* Co1 K3 O2 in Pnma, no. 62: r²SCAN B/G 2.85, longitudinal sound velocity 4.00 km s⁻¹, transverse elastic wave velocity v<sub>t</sub> 1.95 km s⁻¹, average speed of sound 2.20 km s⁻¹, θ<sub>D</sub> 236 K, minimum lattice thermal conductivity κ<sub>min</sub> 0.57 W/(m K)
* F6 Mg1 Sr1 Tl2 in C2/m, no. 12: r²SCAN m<sub>e</sub>* 0.49 mₑ
* Nb12 Sb3 Ta1 in Pmmm, no. 47: r²SCAN atomic volume 18.4 Å³ per atom
* F6 In2 V1 in P2<sub>1</sub>/c, no. 14: r²SCAN+U stiffness coefficient c<sub>44</sub> 16.8 GPa, stiffness coefficient c<sub>55</sub> 11.1 GPa, stiffness coefficient c<sub>66</sub> 8.4 GPa, stiffness coefficient c<sub>15</sub> 2.4 GPa, stiffness coefficient c<sub>25</sub> 0.8 GPa, stiffness coefficient c<sub>35</sub> 9.4 GPa
* Ni2 Pt5 Rh1 in Pbam, no. 55: r²SCAN Fermi-level density of states g(E<sub>F</sub>) in the presence of SOC 1.29 per eV per atom, cohesive energy E<sub>c</sub> including the spin-orbit interaction 5.09 eV/atom
* MoNiP2 in P63/mmc: r²SCAN electric field gradient V<sub>zz</sub> at Mo -2.42 ×10²¹ V/m², quadrupole asymmetry parameter for molybdenum 0.00, Mo quadrupolar coupling magnitude 1.29 MHz, highest-frequency Mo NQR line 0.386 MHz, electric field gradient V<sub>zz</sub> at Ni -2.01 ×10²¹ V/m², quadrupole asymmetry parameter for nickel 0.00
* dhcp Co: r²SCAN bulk elastic modulus 223 GPa [lab value: Co (hcp, P63/mmc): bulk modulus = 191.4 GPa]
* Ge2 Mg1 Sr3 in Ibam, no. 72: r²SCAN electric field gradient V<sub>zz</sub> at Mg -0.063 ×10²¹ V/m², quadrupole asymmetry parameter for magnesium 0.58, Mg quadrupolar coupling magnitude 0.305 MHz, highest-frequency Mg NQR line 0.086 MHz, electric field gradient V<sub>zz</sub> at Ge -6.40 ×10²¹ V/m², quadrupole asymmetry parameter for germanium 0.85
* Ni2 Sc1 Si1 in P6<sub>3</sub>/mmc, no. 194: r²SCAN electric field gradient V<sub>zz</sub> at Sc -2.29 ×10²¹ V/m², quadrupole asymmetry parameter for scandium 0.00, Sc quadrupolar coupling magnitude 12.2 MHz, highest-frequency Sc NQR line 2.61 MHz, electric field gradient V<sub>zz</sub> at Ni -2.02 ×10²¹ V/m², quadrupole asymmetry parameter for nickel 0.00
* Fe4 Ni5 Pt4 in I4/m, no. 87: r²SCAN formation energy per atom -0.20 eV/atom
* Mg6 Mn1 Se8 in Fm-3m, no. 225: r²SCAN m<sub>e</sub>* (DOS) 0.65 mₑ, conduction band effective density of states N<sub>c</sub> at room temperature 1.3e+19 cm⁻³, energy difference from the first conduction band to the next with the same spin 0.44 eV, hole effective mass m<sub>h</sub>* 1.2 mₑ, density-of-states mass m<sub>d</sub>* for holes 4.1 mₑ, valence-band effective DOS at room temperature 2.1e+20 cm⁻³
* Ti4C2BiSb in P-6m2: r²SCAN imaginary part of the interband dielectric function at 0.5 eV 54, imaginary part of the interband dielectric function at 0.75 eV 39, imaginary part of the interband dielectric function at 1 eV 36, imaginary part of the interband dielectric function at 1.25 eV 23, imaginary part of the interband dielectric function at 1.5 eV 21, imaginary part of the interband dielectric function at 2 eV 17
* CaY2Te2Se2 in P2/m: r²SCAN+rVV10 hole effective mass at 3° from the a axis 0.47 mₑ, effective mass of holes in the b direction 0.64 mₑ, m* of holes at 3° from the normal to (001) 1.1 mₑ
* Co2 O24 P6 Sb1 Ti3 in P1, no. 1: HSE computed minimum direct energy gap 1.59 eV, computed SOC-corrected band gap 1.57 eV
* Bi1 Ge1 O6 Sb1 in P312, no. 149, 121Sb Mössbauer spectrum: r²SCAN δ(Sb) relative to InSb 7.95 mm/s, electric quadrupole interaction parameter eQV_zz for antimony -2.17 mm/s, electric field gradient V<sub>zz</sub> at Sb 4.94 ×10²¹ V/m², quadrupole asymmetry parameter for antimony 0.00
* Li3Ce2ThSe6 in C2/m: r²SCAN net magnetization 0.00 Bohr magnetons per atom